Computed values

We ran DFT-r2SCAN on monoclinic Y2MgPtO6 (space group P21/c) and found that its electron effective mass along b is 1.6 mₑ, its electron effective mass in a direction tilted 10 degrees from the perpendicular to the ab plane is 4.3 mₑ and its electron effective mass me* at 10° from a is 4.5 mₑ.
When rhombohedral Mg4IrAu2 (space group R-3m) is calculated with DFT-r2SCAN, the width of the hyperbolic region is 0.00 eV and the avg. Im ε_inter for λ from 800 to 2500 nm is 25.
We ran DFT-r2SCAN on monoclinic LaY3Sc4O12 (space group Pm) and found that its theoretical band-gap energy is 4.8 eV.
When rhombohedral Gd6MoO12 (space group R-3) is calculated with DFT-r2SCAN, the effective mass of conduction electrons within the a–b plane is 15 mₑ and the electron effective mass along c is 5.0 mₑ.
When SrPt2Bi4 (space group P42/mnm) is calculated with r2SCAN+rVV10, the Sr 4d partial density of states at the Fermi level per eV per Sr atom is 0.31, the Pt 5d partial density of states at the Fermi level per eV per Pt atom is 0.28, the Bi 6s partial density of states at the Fermi level per eV per Bi atom is 0.065 and the Bi 6p partial density of states at the Fermi level per eV per Bi atom is 0.47.
We ran r2SCAN+U on rhombohedral K2MnSn3O8 (space group R3m) and found that its magnitude of the spin contribution to the manganese magnetic moment in the presence of SOC is 4.17 μ_B.
We ran DFT-r2SCAN on monoclinic Li2OsO5 (space group Cc) and found that its electron effective mass me* at 8° from a is 4.0 mₑ, its electron effective mass along b is 10 mₑ and its electron effective mass in a direction tilted 8 degrees from the perpendicular to the ab plane is 33 mₑ.
We ran DFT-r2SCAN on Zr4Ru (space group I4/m) and found that its K0 is 113 GPa.
We ran DFT-r2SCAN on HfTaC (space group P3m1) and found that its theoretical SOC-corrected band gap is 0.00 eV.
We ran r2SCAN+U+rVV10 shifted to the HSE06 gap on tetragonal CsCoBr4 (space group I4122) and found that its n(E ⊥ c) at 589 nm is 1.99 and its refractive index along the c axis at 589 nm is 2.21.
We ran DFT-r2SCAN on orthorhombic MoNi4Cu2 (space group Cmmm) and found that its Js is 0.043 T and its spin polarisation P(EF) is -11 %.
When monoclinic Ca6Ge2NS (space group P21/c) is calculated with DFT-HSE06, the largest sphere-integrated Ge moment magnitude is 0.22 μ_B.